Calculated properties

bare C54-TiSi2(001), O atom (bonded to C; O-C 1.15 Å; one of 2 alike) of intact adsorbed Mo(CO)6, coverage 0.64 per nm² by r²SCAN ΔSCF on r²SCAN+rVV10 geometries (remark: not checked against measurements; the thin slab distorts; the surface is metastable, as it has a lower form; at best metastable, as a reacted form is lower) => initial-state part of the O 1s shift (relative to O bonded to C in gaseous hexacarbonylmolybdenum, after adding the adsorbate-free surface's work function) -1.19 eV
(101) face of alpha-cristobalite SiO2 carrying 4.9 hydroxyls per square nanometre as single silanols, O atom (in C9H24N3O3Zr; bonded to 2 O) of the adsorbed product of the step O-Zr(NEtMe)3* + O3 → O-Zr(NEtMe)2(NMeCHMe-OOOH)* (earlier: Zr(NEtMe)4 binds at O-H and loses NEtMe as HNEtMe), 0.61 nm⁻² coverage by r²SCAN ΔSCF on r²SCAN+rVV10 geometries (remark: its lab check passed, but had no case like this; the product may have lower forms) => O 1s core-level shift excluding final-state screening, relative to the same line of the substrate 3.19 eV
hydroxylated m-ZrO2(-111) at a bridging OH coverage of 4.5 nm⁻², O atom (in C12H10Co2O6; bonded to C; one of 5 alike) of reacted dicobalt hexacarbonyl tert-butylacetylene (rearranged), 0.75 nm⁻² coverage by r²SCAN ΔSCF on r²SCAN+rVV10 geometries (remark: not checked against measurements; other products may be lower) => initial-state part of the O 1s shift (relative to O bonded to C in gaseous CCTBA) 0.32 eV
β-Ga2O3 in C2/m, nickel substituting for gallium, charge +1, on the Ga site with 6 O at 1.94 to 2.07 Å, atom: O with 2 Ga at 1.88 to 1.99 Å and 1 Ni at 1.89 Å, 1.9 Å from the defect by r²SCAN ΔSCF (remark: such values missed their lab check) => O 1s BE shift due to initial-state effects, relative to the same lattice site in the pristine bulk 1.12 eV